* TiAgAl2 (100) [I-4m2], 3.9 Å thick layer: PBEsol+SOC D(E) averaged from about 0.2 eV below to about 0.2 eV above EF 1.286 states/eV per atom
* cerium disulfide (100) [P4/nmm], 16.0 Å thick layer: r2SCAN meta-GGA ⟨dNN⟩ 2.754 angstrom, vertical distance between the film's topmost and bottommost nuclei 16.99 angstrom, closest atom–atom distance 2.585 angstrom
* cadmium indate [I41/amd], point defect W_Cd, sublattice concentration 1/4: GAM (remark: doubtful: differences from other cells or methods may come from unequal k-meshes, smearings or other settings) maximum site-projected spin moment 0.000 μ_B
* 1T-titanium disulfide, point defect La_Ti, sublattice concentration 1/9: r²SCAN+D3(BJ) energy of substitution 0.62 eV
* Ti4VGe3 [I4/mcm], (101) surface, 8.8 Å film: GGA-PBEsol D(E) averaged from about 0.2 eV below to about 0.2 eV above EF 1.136 states/eV per atom
* bismuth phosphate (100) [Cmcm], 7.0 Å thick layer: r²SCAN+D3(BJ)-ATM ionization energy 6.41 eV
* Cd2Zn3SSe4 [C2]: Stillinger-Weber (force field) bulk modulus B0 65 GPa
* Ca2Zn6Si3 [P31m], neutral point defect V_Ca, 33-site supercell: GGA-PBEsol D(E) averaged from about 0.4 eV below to about 0.4 eV above EF 0.265 states/eV per atom
* Si2CGe [Pm]: AM05 D(E) averaged from about 0.4 eV below to about 0.4 eV above EF 0.116 states/eV per atom
* Mo2STe3 [P-6m2], neutral point defect Mo_Te (site 3 of 3), 36-site supercell: r2SCAN meta-GGA (remark: doubtful: the moment doesn't fit the electron count, so bands are partly filled on this k-mesh) M_tot per cell 1.377 μ_B, maximum site-projected spin moment 0.914 μ_B
* Zr4AuIn3 [P4/mmm], neutral point defect V_In (site 1 of 2), 32-site supercell: HISS D(E) averaged from about 0.4 eV below to about 0.4 eV above EF 0.550 states/eV per atom
* Mg7AlPt4 [C2/m], near configuration: r2SCAN meta-GGA minimum Al–Al separation 2.997 angstrom
* Pd13Ni2 [P-1]: GGA-PBEsol D(E) averaged from about 0.4 eV below to about 0.4 eV above EF 1.562 states/eV per atom, spin polarisation in the vicinity of the Fermi level -31.30 %, maximum site-projected spin moment 0.980 μ_B
* platinum ditelluride [P63mc], two-dimensional structure, N = 4 layers: r²SCAN+D3(BJ) ⟨dNN⟩ 2.688 angstrom, height difference Δz between the highest and lowest atoms 19.92 angstrom, average interlayer spacing 5.710 angstrom
* Ba2IrPt3Ge4 [P-4m2]: optB88-vdW D(E) averaged from about 0.4 eV below to about 0.4 eV above EF 0.577 states/eV per atom
* MgNi4Ag4 [I4/mmm]: BEEF-vdW volume per atom 15.0 Å³/atom
* MgCdZn8Te10 [P1], neutral point defect V_Te (site 7 of 10), 40-site supercell: DD-r²SCANH calculated max. energy gap near EF 2.188 eV, calculated energy of the lowest unoccupied state relative to the highest occupied state 2.188 eV
* MgZrRh [Pnma]: r²SCAN+SOC D(E) averaged from about 0.4 eV below to about 0.4 eV above EF 0.592 states/eV per atom
* Al6P3As2Sb [Cm], neutral Sb-on-Al antisite (site 2 of 6), 72-atom cell, from the pure elements: PET-OMat-S (machine-learned potential) ΔEf 2.32 eV
* MnNi3Te4 [P-43m]: GGA-PBEsol (remark: not the ground state; doubtful: the run may have ended in a false, metastable or unconverged electronic or spin state) heat of formation -0.13 eV atom⁻¹
* Ir3B2 [Fdd2], neutral point defect N_i, in the boron-rich limit, using a cell of 30 atoms: PET-OMAD-S (machine-learned potential) ΔEf 3.16 eV
* RbLiPbCl6 (11-20) [P312], 9.9 Å thick layer: HSE06 hybrid DFT calculated energy band gap 1.56 eV
* KCuH2 [C2/m], neutral point defect V_K, 32-site supercell: r2SCAN meta-GGA calculated max. energy gap near EF 1.633 eV, calculated energy of the lowest unoccupied state relative to the highest occupied state 0.000 eV
* MgYIn [P31m]: r²SCAN-L D(E) averaged from about 0.4 eV below to about 0.4 eV above EF 0.317 states/eV per atom